Li2Ti4N5 (P-3m1); linear response in PBEsol; λ 0.77
Nb2 Os1 Re1 (Fm3̄m, No. 225); linear response in PBEsol; λ 0.99
delta′-Ti₂N (I4₁/amd, No. 141); linear response in PBEsol; λ 0.28
Re1 Tc3 (Pm3̄m, No. 221); linear response in PBEsol; λ 1.12
LiPtGa2 (Fm-3m); linear response in PBEsol; λ 0.44
Zr6IrBi2 (P-62m); linear response in PBEsol; λ 0.45
Mg1 Pb1 Y1 (I4/mmm, No. 139); linear response in PBEsol; λ 0.20
CaIr3BeB (P-6m2); linear response in PBEsol; λ 0.39
C4 N1 Nb1 Ti4 (R3̄m, No. 166); linear response in PBEsol; λ 0.42
Au4 Pb1 Sb3 (Imm2, No. 44); linear response in PBEsol; λ 0.58
Ge1 Si2 Y2 (Immm, No. 71); linear response in r2SCAN; λ 0.34
B2 Ir3 La1 (P6/mmm, No. 191); linear response in PBEsol; λ 0.71